* ZrTaSi2 in #166: PBE bulk modulus B 135 GPa